Simulation summary

formula  symmetry  system  method  remark  result
V2W5N7  Amm2  -  DFT-PBE  -  heat of formation -0.41 eV atom⁻¹
Fe3WSb4  P2/m  -  DFT-PBEsol  -  mean bond length between the Fe site and its 8 nearest neighbours 2.595 angstrom
cubic Rb3Bi  Fm-3m  +1.5% uniaxial strain along [111]  HSEsol  -  calculated minimum direct band gap 0.557 eV
SnGe  C2/m, #12  -  revTPSS  doubtful  Fermi velocity averaged over the Fermi surface 9.199 10⁵ m/s